Q: What does HSE06, on the structure from r2SCAN+rVV10 give for hexagonal tin silicide SnSi [P6₃mc]?
A: The electronic contribution to the relative permittivity at the HSE06 level is 13.02.

Task: estimate the HSE06, on the structure from r2SCAN result for monoclinic yttrium titanium niobium oxide YTiNbO₆ [P2₁/c].
Answer: electronic contribution to the relative permittivity at the HSE06 level 4.60

Q: What does HSE06, on the structure from r2SCAN+rVV10 give for RbLi2ErBr4Cl2 [C2]?
A: The electronic contribution to the relative permittivity at the HSE06 level is 2.64.

Q: What does HSE06, on the structure from r2SCAN+rVV10 give for Zr3SeS5 [P31m]?
A: The electronic contribution to the relative permittivity at the HSE06 level is 7.67.

Task: estimate the HSE06, on the structure from r2SCAN result for monoclinic titanium tin oxide Ti₆Sn₇O₂₆ [P2₁/c].
Answer: electronic contribution to the relative permittivity at the HSE06 level 4.66

Q: What does HSE06, on the structure from r2SCAN give for orthorhombic strontium gadolinium oxide SrGd₂O₄ [Pnma]?
A: The electronic contribution to the relative permittivity at the HSE06 level is 3.86.

Q: What does HSE06, on the structure from r2SCAN+rVV10 give for Li3Ti4Ni4In3Sn [R3m]?
A: The electronic contribution to the relative permittivity at the HSE06 level is 23.27.

Task: estimate the HSE06, on the structure from r2SCAN+rVV10 result for orthorhombic TiO(SeO₃) [P2₁2₁2₁].
Answer: electronic contribution to the relative permittivity at the HSE06 level 4.26

Q: What does HSE06, on the structure from r2SCANh give for alpha-BiTaO₄?
A: The electronic contribution to the relative permittivity at the HSE06 level is 4.98.

Task: estimate the HSE06, on the structure from r2SCAN+rVV10 result for TeSeO4 [Cc].
Answer: electronic contribution to the relative permittivity at the HSE06 level 4.23

As measured, AlN (P63mc) has an electronic permittivity of 4.6.
Task: estimate the HSE06, on the structure from r2SCAN result for hexagonal aluminum nitride AlN [P6₁22].
Answer: electronic contribution to the relative permittivity at the HSE06 level 3.53

Q: What does HSE06, on the structure from r2SCAN give for rhombohedral calcium zirconium oxide CaZrO₃ [R3̄]?
A: The electronic contribution to the relative permittivity at the HSE06 level is 3.62.

Q: What does HSE06, on the structure from r2SCAN give for trigonal calcium tantalum oxide CaTa₂O₆ [P3̄1m]?
A: The electronic contribution to the relative permittivity at the HSE06 level is 3.74.

Q: What does HSE06, on the structure from r2SCAN+U give for Ca2RhVO6 [P21/c]?
A: The electronic contribution to the relative permittivity at the HSE06 level is 7.58.

Task: estimate the HSE06, on the structure from r2SCAN result for monoclinic K₃SrScTi₃O₁₀ [Pm].
Answer: electronic contribution to the relative permittivity at the HSE06 level 3.21

Q: What does HSE06, on the structure from r2SCAN give for orthorhombic gadolinium bismuth iron oxide GdBiFe₂O₆ [Pmc2₁]?
A: The electronic contribution to the relative permittivity at the HSE06 level is 5.95.

Q: What does HSE06, on the structure from B3LYP give for hexagonal potassium sodium oxide KNaO₂ [P6₃/mmc]?
A: The electronic contribution to the relative permittivity at the HSE06 level is 2.30.

Task: estimate the HSE06, on the structure from r2SCAN+rVV10 result for tetragonal calcium tin telluride CaSnTe₂ [P4/nmm].
Answer: electronic contribution to the relative permittivity at the HSE06 level 18.24

Task: estimate the HSE06, on the structure from r2SCAN result for delafossite CuNbN₂.
Answer: electronic contribution to the relative permittivity at the HSE06 level 11.92

Q: What does HSE06, on the structure from r2SCAN give for orthorhombic titanium tin oxide Ti₂SnO₆ [Pbcn]?
A: The electronic contribution to the relative permittivity at the HSE06 level is 5.18.

Q: What does HSE06, on the structure from r2SCAN+rVV10 give for monoclinic Ge₄SiS₆ [Cc]?
A: The electronic contribution to the relative permittivity at the HSE06 level is 7.06.

As measured, TiO2 (P42/mnm) has an electronic permittivity of 7 (rutile).
Task: estimate the HSE06, on the structure from r2SCANh result for rutile TiO₂ [P4₂/mnm].
Answer: electronic contribution to the relative permittivity at the HSE06 level 6.03

Q: What does HSE06, on the structure from r2SCAN give for rhombohedral gadolinium tungsten oxide Gd₆WO₁₂ [R3̄]?
A: The electronic contribution to the relative permittivity at the HSE06 level is 4.14.

Q: What does HSE06, on the structure from r2SCAN give for monoclinic VO₂F [Cc]?
A: The electronic contribution to the relative permittivity at the HSE06 level is 3.78.

Task: estimate the HSE06, on the structure from r2SCAN result for orthorhombic gadolinium niobium oxide GdNbO₃ [Pca2₁].
Answer: electronic contribution to the relative permittivity at the HSE06 level 6.86

Q: What does HSE06, on the structure from r2SCAN give for brannerite-type MgV₂O₆ [C2/m]?
A: The electronic contribution to the relative permittivity at the HSE06 level is 4.32.

Task: estimate the HSE06, on the structure from r2SCAN result for monoclinic gadolinium tantalum oxide GdTaO₃ [P2₁].
Answer: electronic contribution to the relative permittivity at the HSE06 level 6.32

Task: estimate the HSE06, on the structure from r2SCANh result for triclinic Rb₄Hf₄Ge₃O₁₆ [P1].
Answer: electronic contribution to the relative permittivity at the HSE06 level 2.44

Q: What does HSE06, on the structure from r2SCAN give for monoclinic gadolinium gold oxide Gd₃Au₅O₁₂ [C2/c]?
A: The electronic contribution to the relative permittivity at the HSE06 level is 5.51.

Task: estimate the HSE06, on the structure from r2SCAN result for monoclinic zirconium titanium tin oxide ZrTi₄Sn₃O₁₆ [Pc].
Answer: electronic contribution to the relative permittivity at the HSE06 level 4.72

Task: estimate the HSE06, on the structure from r2SCAN+rVV10 result for triclinic KGeNbO₅ [P1̄].
Answer: electronic contribution to the relative permittivity at the HSE06 level 3.80

Q: What does HSE06, on the structure from r2SCAN+rVV10 give for cubic bismuth titanium oxide Bi₂Ti₂O₇ [Fd3̄m]?
A: The electronic contribution to the relative permittivity at the HSE06 level is 6.64.